{"formula": "Ba2TiMnSe6", "sg": "P-3m1", "case": "(10-10) surface, 18.0 Å film", "xc": "r2SCAN meta-GGA", "remark": "not the ground state", "DOS near E_F (about ±0.2 eV) [states/eV per atom]": 0.260, "spin polarization around the Fermi energy [%]": 1.20, "maximum local spin moment [Bohr magnetons]": 3.095}
{"formula": "FeB2", "sg": "P63/mmc", "case": "(10-10) surface, 4.8 Å film", "xc": "DFT (PBEsol)", "DOS near E_F (about ±0.2 eV) [states/eV per atom]": 0.433, "spin polarization around the Fermi energy [%]": -40.19, "maximum local spin moment [Bohr magnetons]": 0.874}
{"formula": "La4YGa5", "sg": "P4/mmm", "xc": "r²SCAN+SOC", "DOS near E_F (about ±0.2 eV) [states/eV per atom]": 0.502}
{"formula": "NbCaBa2O6", "sg": "C2/m", "case": "(010) facet, d_slab = 11.9 Å", "xc": "r2SCAN meta-GGA", "DOS near E_F (about ±0.2 eV) [states/eV per atom]": 0.948}
{"formula": "GaFe2Ti", "sg": "Fm-3m", "xc": "r2SCAN meta-GGA", "remark": "doubtful", "DOS near E_F (about ±0.2 eV) [states/eV per atom]": 1.140, "average Fermi velocity [10⁵ m/s]": 2.040, "spin polarization around the Fermi energy [%]": -58.98, "maximum local spin moment [Bohr magnetons]": 2.570}
{"formula": "Rh4ZrSc5", "sg": "P4/mmm", "case": "(110) facet, d_slab = 4.5 Å", "xc": "DFT (PBEsol)", "DOS near E_F (about ±0.2 eV) [states/eV per atom]": 0.580}
{"formula": "MnCo4Ni4", "sg": "I4/mmm", "case": "(100) surface, 3.7 Å film", "xc": "HSE12", "DOS near E_F (about ±0.2 eV) [states/eV per atom]": 0.192, "spin polarization around the Fermi energy [%]": -10.70, "maximum local spin moment [Bohr magnetons]": 3.984}
{"formula": "Ni3Pd2GeSi3", "sg": "Amm2", "case": "(010) facet, d_slab = 16.1 Å", "xc": "HSEsol", "DOS near E_F (about ±0.2 eV) [states/eV per atom]": 0.356}
{"formula": "Au4PdSc", "sg": "C2/m", "xc": "HSE12s", "DOS near E_F (about ±0.2 eV) [states/eV per atom]": 0.345}
{"formula": "BaMnFeP2", "case": "(100) film, about 8 Å thick, with Co for the outermost Mn", "xc": "DFT (PBEsol)", "DOS near E_F (about ±0.2 eV) [states/eV per atom]": 0.695, "spin polarization around the Fermi energy [%]": -8.57, "maximum local spin moment [Bohr magnetons]": 1.775}
{"formula": "ZnAgSr2", "sg": "Amm2", "case": "(010) facet, d_slab = 6.8 Å", "xc": "r2SCAN meta-GGA", "DOS near E_F (about ±0.2 eV) [states/eV per atom]": 0.772}
{"formula": "Ta4Mo", "case": "(001) film, about 8 Å thick ({100} on the underlying cubic axes), with Nb for the outermost Ta", "xc": "LDA (VWN)", "DOS near E_F (about ±0.2 eV) [states/eV per atom]": 1.179}
{"formula": "HfTe4", "sg": "P4/mcc", "case": "(110) facet, d_slab = 18.4 Å", "xc": "r2SCAN meta-GGA", "DOS near E_F (about ±0.2 eV) [states/eV per atom]": 0.159}
{"formula": "Ga3ZnCo4", "sg": "R-3m", "case": "(11-20) facet, d_slab = 10.0 Å", "xc": "SG4", "DOS near E_F (about ±0.2 eV) [states/eV per atom]": 0.813}
{"formula": "SnV2", "sg": "I4/mmm", "xc": "DFT (PBEsol)", "DOS near E_F (about ±0.2 eV) [states/eV per atom]": 0.671, "average Fermi velocity [10⁵ m/s]": 3.285}
{"formula": "TiV5", "sg": "C2/m", "case": "(110) surface, 3.6 Å film", "xc": "HSE06 hybrid DFT", "DOS near E_F (about ±0.2 eV) [states/eV per atom]": 0.932}
{"formula": "Al2MnGe", "sg": "Cmcm", "case": "(001) facet, d_slab = 7.9 Å", "xc": "HSE12", "DOS near E_F (about ±0.2 eV) [states/eV per atom]": 0.367, "spin polarization around the Fermi energy [%]": 2.25, "maximum local spin moment [Bohr magnetons]": 3.276}
{"formula": "MgAlB4", "sg": "P6/mmm", "xc": "HSE06 hybrid DFT", "DOS near E_F (about ±0.2 eV) [states/eV per atom]": 0.079}
{"formula": "Sc2CS", "sg": "P6_3/mmc", "xc": "r2SCAN meta-GGA", "DOS near E_F (about ±0.2 eV) [states/eV per atom]": 0.025}
{"formula": "CuPt3", "sg": "R-3m", "case": "(11-20) facet, d_slab = 6.8 Å", "xc": "r2SCAN meta-GGA", "DOS near E_F (about ±0.2 eV) [states/eV per atom]": 1.231}
{"formula": "Fe2Co5Si", "sg": "Pbam", "case": "(100) surface, 4.8 Å film", "xc": "r2SCAN meta-GGA", "DOS near E_F (about ±0.2 eV) [states/eV per atom]": 0.557, "spin polarization around the Fermi energy [%]": -62.02, "maximum local spin moment [Bohr magnetons]": 3.237}
{"formula": "GaRhYCa", "sg": "Amm2", "case": "(010) facet, d_slab = 4.0 Å", "xc": "BEEF-vdW", "DOS near E_F (about ±0.2 eV) [states/eV per atom]": 0.735}
{"formula": "RuPu", "sg": "Pm-3m", "case": "(110) facet, d_slab = 11.7 Å", "xc": "DFT (PBEsol)", "remark": "doubtful", "DOS near E_F (about ±0.2 eV) [states/eV per atom]": 2.749, "spin polarization around the Fermi energy [%]": 75.71, "maximum local spin moment [Bohr magnetons]": 4.817}
{"formula": "Ni2PtFe3", "sg": "P4/mmm", "xc": "HSEsol", "DOS near E_F (about ±0.2 eV) [states/eV per atom]": 0.378, "spin polarization around the Fermi energy [%]": -44.79, "maximum local spin moment [Bohr magnetons]": 3.402}